Computed values

LuTe3, 2D slab, in the unit cell of YTe3 | PBE | mean distance to the nearest neighbour: 3.095 Å | height between the outermost atoms: 8.951 Å | mean distance from the Lu site to its 9 nearest neighbours: 3.228 Å
PtSSe (P-6m2), on the lattice of MoSSe | PBE+D3(BJ) | mean distance to the nearest neighbour: 2.503 Å | mean distance from the Pt site to its 6 nearest neighbours: 2.503 Å
LaNaPI (P4/mmm), in the unit cell of NaLaAsI | PBE | mean distance to the nearest neighbour: 3.083 Å | mean distance from the P site to its 6 nearest neighbours: 3.165 Å
SnZr2Pb3O9 (Amm2), in the unit cell of Pb3Zr2TiO9 | PBE | mean distance to the nearest neighbour: 2.112 Å | mean distance from the Sn site to its 6 nearest neighbours: 2.073 Å
PtCoFe (C2/m), (100) in-plane biaxial strain of +3%, no out-of-plane cell relaxation | PBEsol | mean distance to the nearest neighbour: 2.594 Å | shortest distance from Fe to its first shell of neighbours: 2.582 Å | longest distance from Fe to its first shell of neighbours: 2.721 Å
Sn3HfO8 (C222), in the unit cell of HfTi3O8 | r2SCAN | mean distance to the nearest neighbour: 1.955 Å | mean distance from the Sn site to its 6 nearest neighbours: 1.984 Å
rutile MgF2 (P42/mnm), +1% biaxial strain in the (001) plane, other dimensions held | PBEsol | mean distance to the nearest neighbour: 2.005 Å | shortest distance from F to its first shell of neighbours: 2.005 Å | longest distance from F to its first shell of neighbours: 2.005 Å
Al2Ga4P5Sb (Cm), (010) in-plane biaxial strain of +1.6%, no out-of-plane cell relaxation | PBEsol | mean distance to the nearest neighbour: 2.400 Å | shortest distance from P to its first shell of neighbours: 2.353 Å | longest distance from P to its first shell of neighbours: 2.453 Å
AlGa3N3P (Cm), [001] axis strained by -3%, remaining dimensions unchanged | PBEsol | mean distance to the nearest neighbour: 1.978 Å | shortest distance from Al to its first shell of neighbours: 1.920 Å | longest distance from Al to its first shell of neighbours: 1.925 Å
GeSiO4 (C2), (001) in-plane biaxial strain of +2.4%, no out-of-plane cell relaxation | PBEsol | mean distance to the nearest neighbour: 1.650 Å | shortest distance from Ge to its first shell of neighbours: 1.727 Å | longest distance from Ge to its first shell of neighbours: 1.745 Å
Sr4Sb2O (I4/mmm), on the lattice of Sr4As2O | PBE | mean distance to the nearest neighbour: 2.743 Å | mean distance from the Sb site to its 9 nearest neighbours: 3.390 Å
Fe4Ni (Fmmm), +2% biaxial strain in the (001) plane, other dimensions held | PBEsol | mean distance to the nearest neighbour: 2.428 Å | shortest distance from Fe to its first shell of neighbours: 2.423 Å | longest distance from Fe to its first shell of neighbours: 2.461 Å